formula & space group & system & method & remark & result \\
\hline
AlN(101̄0) surface with every topmost Al capped by one NH₂ and every topmost N by one H & - & Mg atom (in C5H5Mg; bonded to 3 C, and to 2 N of the surface) of the adsorbed product of the step N-H* + MgCp2 → N-Mg(C5H5)* + CpH, adsorption density 1.08 nm⁻² & r2SCAN on r2SCAN+rVV10 geometries & the product may have lower forms & net Bader charge of the magnesium atom in the ground state 1.64 e; Bader charge on core-ionised Mg, counting the hole's positive charge 2.04 e; Bader electron gain ΔN of the adsorbate in response to core ionization (overestimates the transferred charge) 0.32 \\
cuprite (Cu₂O) & - & Mg–vacancy defect pair (Mg_Cu–Va_Cu), charge 0, atom: Mg with 4 O at 1.99 to 2.00 Å, part of the defect & r²SCAN & - & net Bader charge on Mg in the ground state 1.68 e \\
4H-SiC & P63mc & Mg on Si's site next to Ti on Si's site, 4H polytype, charge -2, on the Si site with 4 C at 1.88 to 1.89 Å, atom: Mg with 4 C at 2.08 to 2.09 Å, part of the defect & r²SCAN & - & net Bader charge on Mg in the ground state 1.56 e \\
IrO₂ & P4₂/mnm & Mg at an interstitial site (Mgᵢ) & r²SCAN & - & Bader charge on Mg 1.73 e; Mg magnetic moment 0 Bohr magnetons; relaxation volume ΔV_rel 9.8 Å3; d_min(Mg-O) 1.89 angstrom; d_min(Mg-Ir) 2.42 angstrom \\
MgO & - & Li–vacancy defect pair (Li_Mg–Va_O), q = -1 & r²SCAN & leaves out electrons in basins with no nucleus & average partial charge from Bader analysis of 3 magnesium atoms 4.3 Å away from the defect center 1.66 e \\